Calculated properties

Ca1 Cl3 Li1 (Cmc2₁) | DD-PBE0 | calculated band-gap energy 8.19 eV
InGaMgO4 (R3m) | GGA-PBEsol | calculated band-gap energy 2.06 eV
Au6 Ti1 Y1 (P1) | SG4 | calculated band-gap energy 0.00 eV
KNa2Pb2Cl8 (P-1) | AM05 | calculated band-gap energy 0.00 eV
laitakarite (Bi₄Se₃) (R3̄m), biaxially strained by +2% in the (101̄0) plane | rVV10 | calculated band-gap energy 0.00 eV
Ge1 Ni1 Si1 Zr2 (C2/m) | r²SCAN | calculated band-gap energy 0.00 eV
Hg2Cd3S4Se (I-4m2) | r²SCAN | calculated band-gap energy 0.67 eV
Cd1 Cu2 Sc4 Zn1 (R3̄m), biaxially strained by +1.5% in the (0001) plane | BEEF-vdW | calculated band-gap energy 0.00 eV
Pb3 Ti5 (P6₃/mcm) | SOGGA | calculated band-gap energy 0.00 eV
Al2 In1 S8 Sr2 V1 (P4̄2m) | HSE | calculated band-gap energy 2.68 eV
Cd2 S1 Se2 Te1 Zn2 (Amm2) | r²SCAN | calculated band-gap energy 0.85 eV
Rh1 Ta1 (Pmma) | r²SCAN+rVV10 | calculated band-gap energy 0.00 eV; vs experimental value: Rh1 Ta1 (phase not stated): band gap = 0 eV (a metal, no gap)
Ag1 B1 C4 P4 (P4̄3m) | HSE | calculated band-gap energy 4.06 eV
GeSb2Te4 (I-4m2) | HISS | calculated band-gap energy 0.00 eV
Bi1 In1 O8 Sb2 (I4̄) | M06-SX | calculated band-gap energy 3.40 eV
alpha-tellurium dioxide | HSE | calculated band-gap energy 4.17 eV; vs experimental value: optical gap = 3.75 eV (α)
Al4 Co5 Cu1 (P4/mmm), under an applied pressure of 2.5 GPa | PBEsol+DMFT | calculated band-gap energy 0.00 eV
Ti3TaCoAl5 (P4mm) | r²SCAN | calculated band-gap energy 0.00 eV
CuAgMgSiSe2Te2 (C2) | HSE | calculated band-gap energy 1.40 eV
Pd3PtNi6 (Pm), Pm order with 18% unlike pairs | r²SCAN+rVV10 | calculated band-gap energy 0.00 eV
Bi1 Na2 Rb1 (Fm3̄m) | HSE | calculated band-gap energy 0.56 eV
Al1 Co1 Li1 Nb1 (F4̄3m), under uniaxial strain of -1.6% in the [110] direction | WC | calculated band-gap energy 0.44 eV
O6 Ta2 V1 (P4₂/mnm), (100) plane strained biaxially by +2%, remaining dimensions unchanged | HSE (remark: not the ground state) | calculated band-gap energy 1.43 eV
Ga5Al3Se5S3 (P3m1) | HSE06+D3 | calculated band-gap energy 1.91 eV
Bi1 H1 K1 Tl1 (P3m1) | r²SCAN50 (remark: doubtful) | calculated band-gap energy 1.80 eV
Mo1 Se4 Te4 W3 (Cm), under uniaxial strain of -1% in the [100] direction | optB88-vdW | calculated band-gap energy 0.82 eV
Au1 Cd2 Zn3 (R3̄m), (0001) plane strained biaxially by +2%, remaining dimensions unchanged | r²SCAN | calculated band-gap energy 0.00 eV
K2Ga3 (I4/mmm) | GW (G₀W₀@PBE) | calculated band-gap energy 0.76 eV
Mo1 N4 Ru2 Ti1 (P3̄m1), fixed CrRu₂MoN₄ cell | SCAN | calculated band-gap energy 0.00 eV
Bi1 Pd1 Sn1 (R3̄m) | HSE06+D3(BJ) | calculated band-gap energy 0.00 eV
Pt1 Si1 Zr1 (Pnma), under uniaxial strain of +1% in the [001] direction | HSE | calculated band-gap energy 0.00 eV
Hf1 In2 Rh4 Si1 (P4/mmm), biaxially strained by -2% in the (001) plane | HSEsol | calculated band-gap energy 0.00 eV